Task: estimate the LAK on r2SCAN geometries result for a Zn atom (bonded to 5 O at 1.85 to 2.32 Å) in amorphous gallium zinc oxide with an atomic Ga:Zn ratio of 1:5 (defect-free, melt-quenched sample 3) (remark: such values missed their lab check; a learned potential made the glass).
Answer: ⁶⁷Zn quadrupole coupling C_Q (eQV_zz/h) -32.8 MHz

Q: What does DFT (r2SCAN) give for a Zn atom (bonded to 4 O; to 3 O without the defect; 3.05 Å from the defect) at an O vacancy holding one H (charge +1; as H on metal; the missing O was bonded to 1 In and 3 Zn; nearest metals Zn at 2.1 Å, Zn at 2.2 Å, Zn at 2.4 Å, In at 2.4 Å and Zn at 3.1 Å) in amorphous In-Zn oxide (In:Zn = 1:5) (remark: such values missed their lab check; a learned potential made the glass)?
A: The ⁶⁷Zn quadrupole coupling C_Q (eQV_zz/h) is -24.2 MHz and the electric-field-gradient (EFG) asymmetry η is 0.69.